Simulation summary

We ran transition-state theory on rev-vdW-DF2//r2SCAN+rVV10 on the reaction MoO2Cl2 → MoO2Cl* + Cl* at a full inhibitor layer of butylphosphonic acid (bound by BuPO3H2 → PC4H10O3* + ½ H2; 5.9 per nm²), less one molecule per cell, on pristine Mo(110) (supercell area 1.54 nm², p$_{gas}$ = 10 Pa) (remark: not checked against measurements; from a constrained structure, not a true saddle; the adsorbed precursor is ionized, so this holds only at about one per cell; the reference layer relaxed to a lower form; the top may be a constrained point on the way into the layer; with estimated vibrations) and found that its Arrhenius activation energy at 400 °C, relative to the adsorbed state is 1.82 eV, its log10(k/s⁻¹) from the adsorbed state at 400 °C is -1.8 and its log10 of the one-way (forward) rate per site in s⁻¹ at 400 °C, with no reverse reaction is -8.0.

When the reaction O-H* + MoCl5 → O-MoCl4* + HCl at a full inhibitor layer of acetylacetone (enol) (bound by Hacac + OH* → C5H7O2* + H2O; 3.6 per nm²), less one molecule per cell, on a-Al$_2$O$_3$ with a surface OH coverage of 7.2 per nm² (supercell area 1.11 nm², p$_{gas}$ = 10 Pa) is calculated with transition-state theory on HSE06-D3(BJ)//r2SCAN+rVV10 (remark: not checked against measurements; from a constrained structure, not a true saddle; one patch of a glass that a learned potential made; the slab has a lower form; the top may be a constrained point on the way into the layer; with estimated vibrations), the Arrhenius activation energy at 400 °C, relative to the adsorbed state is 0.39 eV, the log10(k/s⁻¹) from the adsorbed state at 400 °C is 7.4 and the log10 of the probability of reaction per gas-surface collision at 400 °C is -4.7.

We ran transition-state theory on r2SCAN+rVV10 on the reaction O-H* + Hf(OtBu)4 → O-Hf(OtBu)3* + tBuOH (Hf(OtBu)4 = tetrakis(tert-butoxo)hafnium) at a full inhibitor layer of butylphosphonic acid (bound by BuPO3H2 + OH* → PC4H10O3* + H2O; 3.3 per nm²), less one molecule per cell, on a-HfO$_2$ with a surface OH coverage of 6.7 per nm² (supercell area 1.19 nm², p$_{gas}$ = 10 Pa) (remark: not checked against measurements; a surface atom is drawn up, over an unknown barrier; an unconfirmed saddle; crowded by its periodic images; one patch of a glass that a learned potential made; with estimated vibrations) and found that its Arrhenius activation energy at 250 °C, relative to the adsorbed state is 0.90 eV, its log10 A (s⁻¹), reaction from the adsorbed state, 250 °C is 12.3 and its log10(k/s⁻¹) from the adsorbed state at 250 °C is 3.6.

We ran transition-state theory on r2SCAN+rVV10 on the reaction O-H* + MoO2Br2 → O-MoO2Br* + HBr at a full inhibitor layer of acetic acid (bound by AcOH + OH* → C2H3O2* + H2O; 3.4 per nm²) on a-SiO$_2$ with a surface OH coverage of 4.1 per nm² (supercell area 1.45 nm², p$_{gas}$ = 10 Pa) (remark: not checked against measurements; one patch of a glass that a learned potential made; the slab has a lower form; with estimated vibrations) and found that its Arrhenius activation energy at 400 °C, relative to the adsorbed state is 1.53 eV, its log10 A (s⁻¹), reaction from the adsorbed state, 400 °C is 13.2, its log10(k/s⁻¹) from the adsorbed state at 400 °C is 1.8, its log10 of the rate constant of the reverse reaction in s⁻¹ at 400 °C is 4.9, its Arrhenius-form activation energy for release of the gaseous product from the surface at 400 °C is 0.25 eV and its log10(ν$_{des}$ / s⁻¹) of the gaseous product at 400 °C is 14.7.

When the reaction N-H* + Ru(EtCp)(NC4H4) → N-Ru(EtCp)* + pyrrole (Ru(EtCp)(NC4H4) = (ethylcyclopentadienyl)(pyrrolyl)ruthenium) at a full inhibitor layer of acetylacetone (enol) (bound by Hacac + NH2* → C5H7O2* + NH3; 3.4 per nm²), less one molecule per cell, on a-Si$_3$N$_4$ slab terminated by NH$_2$ (4.3 nm⁻²) and NH (4.3 nm⁻²) (supercell area 1.16 nm², p$_{gas}$ = 10 Pa) is calculated with transition-state theory on rev-vdW-DF2//r2SCAN+rVV10 (remark: not checked against measurements; its edge-sharing tetrahedra may be unusually reactive; one patch of a glass that a learned potential made; the slab has a lower form; with estimated vibrations), the Arrhenius activation energy at 250 °C, relative to the adsorbed state is 2.34 eV, the log10(k/s⁻¹) from the adsorbed state at 250 °C is -10.3, the log10 of the rate constant of the reverse reaction in s⁻¹ at 250 °C is 9.9 and the log10 of the probability of reaction per gas-surface collision at 250 °C is -22.4.

We ran transition-state theory on rev-vdW-DF2//r2SCAN+rVV10 on the reaction [C5H7O2]* + Zr(NMe2)4 → NMe2* + [C5H7O2]Zr(NMe2)3* (Zr(NMe2)4 = tetrakis(dimethylamido)zirconium) at a full inhibitor layer of acetylacetone (enol) (bound by Hacac → C5H7O2* + ½ H2; 3.4 per nm²) on TiN (100), bare (supercell area 1.78 nm², p$_{gas}$ = 10 Pa) (remark: not checked against measurements; from a constrained structure, not a true saddle; its electronic state is in doubt; with estimated vibrations) and found that its Arrhenius activation energy at 250 °C, relative to the adsorbed state is 4.16 eV and its log10(k/s⁻¹) from the adsorbed state at 250 °C is -32.6.

We ran transition-state theory on rev-vdW-DF2//r2SCAN+rVV10 on the reaction Hf(OtBu)4 → C16H35HfO4* + H* (by C-H scission; Hf(OtBu)4 = tetrakis(tert-butoxo)hafnium) at a full inhibitor layer of 3-hexyne (bound by hexyne → C6H9* + ½ H2; 3.4 per nm²), less one molecule per cell, on bare W(110) (1.48 nm² cell, gas at 10 Pa) (remark: not checked against measurements; an unconfirmed saddle; its electronic state is in doubt; with estimated vibrations) and found that its Arrhenius activation energy at 250 °C, relative to the adsorbed state is 0.90 eV and its log10(k/s⁻¹) from the adsorbed state at 250 °C is 1.0.

When the reaction Ge2H6 → Ge2H5* + H* (with the H going to the surface's N or O, opening one of the surface's Si-N bonds) on a-Si$_2$N$_2$O surface with 1.7 NH$_2$ nm⁻², 3.4 OH nm⁻² and 3.4 NH nm⁻² (supercell area 1.18 nm², p$_{gas}$ = 10 Pa) is calculated with transition-state theory on optB88-vdW//r2SCAN+rVV10 (remark: r2SCAN+rVV10 missed its lab check on sticking probabilities; an unconfirmed saddle; its edge-sharing tetrahedra may be unusually reactive; one patch of a glass that a learned potential made; the saddle may be that of another motion; the slab has a lower form; with estimated vibrations), the Arrhenius activation energy at 250 °C, relative to the adsorbed state is 1.51 eV, the log10(k/s⁻¹) from the adsorbed state at 250 °C is -3.4, the log10 of the rate constant of the reverse reaction in s⁻¹ at 250 °C is 2.3 and the log10 of the one-way (forward) rate per site in s⁻¹ at 250 °C, with no reverse reaction is -10.6.

When the reaction C5HF6O2* + H2O → Hhfac + OH* at a full inhibitor layer of hexafluoroacetylacetone (enol) (bound by Hhfac → C5HO2F6* + ½ H2; 2.7 per nm²) on pristine Cu(111) (supercell area 1.48 nm², p$_{gas}$ = 10 Pa) is calculated with transition-state theory on r2SCAN+rVV10 (remark: this method missed its lab check on layers' densities and losses; includes a rearrangement of the surface), the Arrhenius activation energy at 250 °C, relative to the adsorbed state is 0.59 eV, the log10 A (s⁻¹), reaction from the adsorbed state, 250 °C is 11.9 and the log10(k/s⁻¹) from the adsorbed state at 250 °C is 6.2.

When the reaction MoCp2H2 → C10H11Mo* + H* (by C-H scission; MoCp2H2 = bis(cyclopentadienyl)dihydridomolybdenum) on pristine Ru(0001) (supercell area 1.01 nm², p$_{gas}$ = 10 Pa) is calculated with transition-state theory on optB88-vdW//r2SCAN+rVV10 (remark: r2SCAN+rVV10 missed its lab check on sticking probabilities; crowded by its periodic images; the adsorbed molecule has a nearly broken bond), the Arrhenius activation energy at 250 °C, relative to the adsorbed state is 0.82 eV and the log10(k/s⁻¹) from the adsorbed state at 250 °C is 5.3.

We ran transition-state theory on ωB97M-V//r2SCAN+rVV10 on the reaction OH* + Hacac → acac* + H2O (Hacac = acetylacetone (enol)) on amorphous WO$_3$ with 4.1 OH/nm² (model of the native oxide on W) (supercell area 1.46 nm², p$_{gas}$ = 10 Pa) (remark: r2SCAN+rVV10 missed its lab check on sticking probabilities; one patch of a glass that a learned potential made; with estimated vibrations) and found that its Arrhenius activation energy at 250 °C, relative to the adsorbed state is 1.42 eV, its log10(k/s⁻¹) from the adsorbed state at 250 °C is -0.7 and its log10 of the probability of reaction per gas-surface collision at 250 °C is -10.2.

When the reaction [C4H9S]* + MoCl5 → Cl* + [C4H9S]MoCl4 at a full inhibitor layer of butanethiol (bound by BuSH + OH* → C4H9S* + H2O; 2.7 per nm²), less one molecule per cell, on amorphous TiO2 with 4.1 OH per nm² (1.46 nm² cell, gas at 10 Pa) is calculated with transition-state theory on optB88-vdW//r2SCAN+rVV10 (remark: not checked against measurements; from a constrained structure, not a true saddle; one patch of a glass that a learned potential made; the products lie above the transition state; with estimated vibrations), the Arrhenius activation energy at 400 °C, relative to the adsorbed state is 0.42 eV, the log10(k/s⁻¹) from the adsorbed state at 400 °C is 10.1 and the log10 of the probability of reaction per gas-surface collision at 400 °C is 0.0.

We ran transition-state theory on HSE06-D3(BJ)//r2SCAN+rVV10 on the reaction Ge2H6 → GeH2(GeH3)* + H* (opening one of the surface's Si-Ge bonds) on hydrogen-passivated Si$_{0.5}$Ge$_{0.5}$(100)-(2×1) surface with a single H on every dimer atom (supercell area 1.22 nm², p$_{gas}$ = 10 Pa) (remark: r2SCAN+rVV10 missed its lab check on sticking probabilities; one random arrangement of the alloy; with estimated vibrations) and found that its Arrhenius activation energy at 250 °C, relative to the adsorbed state is 2.05 eV, its log10(k/s⁻¹) from the adsorbed state at 250 °C is -6.9, its log10 of the rate constant of the reverse reaction in s⁻¹ at 250 °C is -8.4 and its log10 of the probability of reaction per gas-surface collision at 250 °C is -18.3.

When the reaction Mo(C6H6)2 → C12H11Mo* + H* (by C-H scission) on Cu2O(100) with 5.6 bridging OH per nm² (a model of copper's native oxide) (1.43 nm² cell, gas at 10 Pa) is calculated with transition-state theory on rev-vdW-DF2//r2SCAN+rVV10 (remark: this method missed its lab check on sticking probabilities; a lower path may exist), the Arrhenius activation energy at 250 °C, relative to the adsorbed state is 1.40 eV, the log10(k/s⁻¹) from the adsorbed state at 250 °C is -0.4 and the log10 of the rate constant of the reverse reaction in s⁻¹ at 250 °C is -1.3.